crystal & symmetry & functional & remark & ΔE_mix vs. C2/c AgSe2O5 and C2/c CuSe2O5 [meV atom⁻¹] \\
\hline
Ag1 Cu1 O10 Se4 & P-1 & HSE06+D3(BJ) & doubtful: it includes the strain energy of another functional's geometry & -12.88 \\